First-principles data

Ba$_2$Hf$_3$S$_8$ [C2/m] was studied in r2SCAN meta-GGA, where its direction-averaged hole mass m$_h$ (harmonic mean) equals 1.520 m₀ and its highest zone-center phonon frequency of the computed cell equals 356.4 cm⁻¹. YAu2Al [Fm-3m] was studied in PET-OMat-S (machine-learned potential), where its heat of formation equals -0.72 eV per atom. MgPt2In [I4/mmm] (+1.5% biaxial strain in the (001) plane) was studied in HSE06 hybrid DFT, where its lowest ω$_{opt}$(Γ) (< 0 if imaginary) equals 71.21 cm⁻¹. Within PET-OMAD-S (machine-learned potential), MgPb$_3$SnSe$_5$ [R3m] is found to have a lowest ω$_{opt}$(Γ) (< 0 if imaginary) of 32.54 cm⁻¹.